## NbB2 on Ge(001)
r2SCAN meta-GGA results
interfacial energy γ: 1.53 J/m2

## SrCaSi(100) on a Rb2P3(001) substrate
r2SCAN+rVV10 results
interfacial work of separation: 0.63 J/m2
minimum atom–atom distance between film and substrate: 2.94 angstrom
interface dipole barrier: 1.37 eV